Q: What does LC-ωPBE-D3(BJ)/SMD//B3LYP-D4 give for the aqueous oxidation of the SiHF-Si back bond at an edge site of an H-capped Si10 cluster modelling silicon (100), by H2O2 with NH3 (3 extra explicit H2O, preassociated etchant at 1 mol/L, multistep oxidation) (remark: this method missed its lab check; the change with temperature is unreliable)?
A: The log10 of the Eyring rate constant per bond (s⁻¹) at 80 °C and 1 M preassociated etchant is 5.0.

Task: estimate the r2SCAN-D4/SMD//B3LYP-D4 result for H2PO4⁻-induced splitting of Si(CH3)(OH)2-NHSiH3 (SiCN model cluster) at its Si–N bond under aqueous conditions (3 added explicit waters, c(etchant) = 1 mol/L, along the associative path) (remark: this method missed its lab check; the change with temperature is unreliable; ωB97M-V's Si-N barriers are far below those from measured etch rates).
Answer: log10 of the pseudo-first-order Eyring rate constant per bond in s⁻¹ at 80 °C and 1 mol/L etchant 2.7 and log10 of the pseudo-first-order Eyring rate constant per bond in s⁻¹ at 160 °C and 1 mol/L etchant 2.5

Q: What does ωB97M-V/C-PCM//B3LYP-D4 give for HF2⁻-induced splitting of Si(OH)F2-GeH3 (SiGe model cluster) at its Si–Ge bond under aqueous conditions (3 added explicit waters, c(etchant) = 1 mol/L, along the associative path) (remark: this method missed its lab check; the change with temperature is unreliable; ωB97M-V's barriers for Ge and SiGe are far above those from measured etch rates)?
A: The log10 of the pseudo-first-order Eyring rate constant per bond in s⁻¹ at 80 °C and 1 mol/L etchant is 5.8.

Q: What does PBE0-D3(BJ)/SMD//B3LYP-D4 give for the aqueous cleavage of the Hf-O bond of Hf(OH)3-OHf(OH)3 (a cluster model of HfO2) by HF2⁻ (4 further explicit waters, etchant at 1 mol/L, a path on which the metal first binds the new group) (remark: this method missed its lab check; the change with temperature is unreliable; the metal has fewer neighbors than in many solids, so may react far more easily than its film; the metal may hold too few waters; ωB97M-V's barriers on metals are below measured ones; forms with a further bridge, which can be much lower, were left out)?
A: The log10 of the pseudo-first-order Eyring rate constant per bond in s⁻¹ at 80 °C and 1 mol/L etchant is 4.6.